GW (G0W0 from r²SCAN) run on MoO3 in Cc, start: r²SCAN finished: calculated band gap = 3.83 eV; vs measured: MoO3 (Pnma): band gap 2.9 eV (direct)